Computed values

polar orthorhombic Hf0.5Zr0.5O2 (space group Pca2_1) with 6.25% of the cations replaced by Sr and 6.25% by W, at zero stress, single quasirandom Hf14Zr14Sr2W2O64 supercell without domain walls, tensor axes: 1 long axis, 3 along P (P = 0 in fluorite) / r2SCAN (remark: not checked against measurements) / piezoelectric stress coefficient e33 -1.81 C/m² / piezoelectric stress coefficient e31 -2.92 C/m² / piezoelectric stress coefficient e32 -1.97 C/m² / piezoelectric stress coefficient e15 -0.40 C/m² / piezoelectric stress coefficient e24 0.65 C/m²
a single Pd adatom on Mo(100) / PBEsol / adatom–surface-atom exchange energy -0.015 eV
aqueous cleavage of the Ge-Ge bond of Ge(OH)2-Ge on an edge of a ten-atom cage cut from germanium and capped with H, as on a (100) face (a cluster model of germanium) by water, direct reaction in pure water with 3 more waters included explicitly, no intermediate adduct / ωB97M-V/SMD//B3LYP-D4 (remark: this method missed its lab check; rough, as its top isn't a saddle; ωB97M-V's barriers for Ge and SiGe are far above those from measured etch rates) / gas-phase electronic contribution to the activation free energy at 25 °C 110.6 kJ/mol / continuum solvation contribution to ΔG‡ at 25 °C -25.9 kJ/mol / zero-point component ΔE_ZPE of the Gibbs activation energy at 25 °C 0.3 kJ/mol / thermal enthalpy component of the free energy barrier at 25 °C -0.6 kJ/mol / entropic contribution (−TΔS‡) to the Gibbs free energy of activation at 25 °C 45.3 kJ/mol
4H-SiC (P63mc), Re on Si's site, 4H polytype, charge +2, spin 1/2, on the quasi-cubic site of Si, about C1 symmetry, nucleus: Si with 4 C at 1.86 to 1.92 Å, 3.11 Å from the atom with the most spin, mean of 3 alike / r²SCAN on HSE06 geometries / net unpaired spin inside the atomic Voronoi polyhedron 0.024 electrons
OH-functionalized amorphous SiO2 at 4.1 OH/nm², etch step (*O)2SiF2 + SF4(g) → (*O)SiF3 + *OSF3 (SF4 breaking the Si-O back bond; once the site has reacted with 1 HF), site: Si, initial bonds: F 1.57 Å, F 1.58 Å, O 1.59 Å, O 1.61 Å, bond broken: 1.61 Å, cell area: 1.45 nm² / HSE06-D3(BJ)//r²SCAN+rVV10 with a ωB97M-V cluster correction (remark: r2SCAN+rVV10 missed its lab check on barriers; a higher saddle may lie on the way; a lower path may exist; one patch of a glass that a learned potential made; one site of one small amorphous model; the surface is metastable, as it has a lower form) / Ea (from the adsorbed state) 0.75 eV / ΔETS vs. isolated reactants 0.18 eV / reverse barrier height 0.46 eV
Zn2SnO4 (P4122) with W at 6.25% of the Sn positions and a dopant density of 7.7×10^20 cm^-3, periodically repeated neutral dopants, lattice constants fixed at the undoped r2SCAN values, no SOC / r2SCAN (remark: not checked against measurements; dopant states pin the Fermi level, so the carrier count is an estimate) / EF − EC (rigid-band approximation, undoped host at the same electron concentration) 0.914 eV / D(EF) for rigid bands of the pure host at matched electron density 1.4e+21 per eV per cm³
Zn2SnO4 (P4122) doped with 1.5×10^21 cm^-3 Sb on Zn sites (6.25% substitution), neutral impurity under periodic boundary conditions, site surrounded by 4 O, site-symmetry group 2, cell held at the undoped r2SCAN lattice, without spin-orbit coupling / HSE06 on r²SCAN geometries (remark: not checked against measurements) / theoretical mean energy of the in-gap impurity band above the valence band maximum 1.44 eV / theoretical E_min − E_VBM for the impurity band in the gap 1.11 eV / theoretical E_top − E_VBM for the impurity band in the gap 1.50 eV / occupancy of the in-gap impurity band 100 % / Sb site-projected character of the impurity band (IB) within the bandgap 30 % / projection of the in-gap impurity band onto the atoms adjacent to Sb 48 %
amorphous phase of In-Ga-Zn-O with 2:3:1 cation stoichiometry, O atom (bonded to 3 In and 1 Zn; 3.52 Å from the defect) at an O vacancy (charge +2; the missing O was bonded to 1 In, 1 Ga and 1 Zn; nearest metals Zn at 2.3 Å, In at 2.4 Å, Ga at 2.6 Å, In at 3.0 Å and In at 3.2 Å) / HSE06 on r²SCAN geometries (remark: such values missed their lab check; a learned potential made the glass; includes a lasting rearrangement of the glass; the sign means little, as η is near 1) / ¹⁷O quadrupolar coupling constant C_Q 1.74 MHz
amorphous GaZnO_x (Ga/Zn = 1/1), O atom (of a hydroxyl; neighbours Ga at 1.86 Å (which has 4 O), Zn at 1.95 Å (4 O); H at 0.973 Å; 0.97 Å from the defect) at interstitial H (charge +1; as a hydroxyl; nearest metals Ga at 2.4 Å, Zn at 2.6 Å, Zn at 2.9 Å, Ga at 3.2 Å and Zn at 3.2 Å) / r²SCAN ΔSCF (remark: a learned potential made the glass; includes a lasting rearrangement of the glass; without the cell's charged background, about 0.2 eV higher per unit of positive charge) / O 1s core-level shift (CLS) from the mean O binding energy in the pristine film 1.78 eV
scission of surface-bound RuCl(CO)2 into surface-bound RuCl(CO) and CO on the Al/Ru termination of RuAl(110) / harmonic transition-state theory on optB88-vdW//rev-vdW-DF2 (remark: the same calculation in rev-vdW-DF2 missed its lab check on barriers) / log10 k_fwd (s⁻¹) at 200 °C 11.2 / log10 k_fwd (s⁻¹) at 300 °C 11.5 / log10 k_fwd (s⁻¹) at 400 °C 11.6 / log10 of the site-normalized backward rate constant in s⁻¹ at unit coverages, 300 °C 9.3
cubic ruthenium monosilicide (RuSi) (Pm-3m), Na replacing Si (Na_Si) / r2SCAN (remark: not checked against measurements; may not be converged with the cell's size) / heat of solution of sodium (references: bulk Na and bulk Si) 1.13 eV
Ge(100)-(2×1), with one H on each dimer atom, reaction Ge-H* + Zr(NMe2)4 → Ge-Zr(NMe2)3* + HNMe2 (ligand exchange on a hydrogen-ended surface), 1.28 nm² cell / rev-vdW-DF2//r²SCAN+rVV10 (remark: not checked against measurements) / adsorption energy before reaction (negative if bound) -0.60 eV / reaction energy with both reactants and products at infinite separation -0.53 eV / reaction energy ΔE, separated reactants → adsorbed products (before desorption) -0.97 eV / ΔE_des of the gaseous product 0.44 eV